Computed values

DFT (PBEsol) run on strontium orthostannate (Sr2SnO4) in #64 finished: mean electronic relative permittivity = 3.978, long-wavelength refractive index (mean over directions) = 1.995